Compound  Symmetry  Theory  Result
Nb7Rh6  R-3m  r2SCAN  theoretical band gap 0.00 eV
KNbSe2  P63/mmc  r2SCAN with spin-orbit coupling  r2SCAN spin splitting at the valence band maximum 0.000 meV; r2SCAN Rashba coefficient αR at the valence band maximum 0.00 eV Å; r2SCAN spin splitting at the conduction band minimum 0.000 meV; CBM Rashba splitting parameter calculated with r²SCAN 0.00 eV Å; valley splitting Δv of the valence band edge at the r²SCAN level 0.000 meV